Formula & Symmetry & Functional & Bulk elastic modulus [GPa] \\
\hline
KGe₃AsP₂ & Pmc2₁, #26 & r2SCAN+rVV10 & 28 \\